Computed values

Crystal & Space group & Case & Method & Remark & E − E(I4/m ordering) [meV/atom] \\
\hline
Sr2RuSnO6 & P4/mbm & - & LDA & doubtful: it includes the strain energy of another functional's geometry & -42.27 \\
SnZrBa$_{2}$O$_{6}$ & P4/mmm & 33% unlike-species pairs, P4/mmm ordering & PW91 & doubtful: it includes the strain energy of another functional's geometry & 17.02 \\
RuHfSr$_{2}$O$_{6}$ & P4/mbm & - & LAK & doubtful: it includes the strain energy of another functional's geometry & 41.03 \\
TiZrSr$_{2}$O$_{6}$ & P4/mbm & - & PBEsol & - & 2.438 \\
HfZrSr$_{2}$O$_{6}$ & P4/mcc & - & LDA & doubtful: it includes the strain energy of another functional's geometry & 0.414 \\
TiHfSr$_{2}$O$_{6}$ & P4/mcc & - & rSCAN & doubtful: it includes the strain energy of another functional's geometry & 8.600 \\
strontium gallium tantalate (Sr$_{2}$GaTaO$_{6}$) & P4/mcc & - & PBEsol & - & 29.98 \\
strontium magnesium tungstate (Sr$_{2}$MgWO$_{6}$) & P4/mbm & - & r2SCAN & - & 198.4 \\
PZT 50/50 (Pb$_{2}$ZrTiO$_{6}$) & P4/mcc & - & PBEsol+U & doubtful: it includes the strain energy of another functional's geometry & 12.48 \\
GaSr$_{2}$SbO$_{6}$ & P4/mbm & - & vdW-DF-cx & doubtful: it includes the strain energy of another functional's geometry & 17.08 \\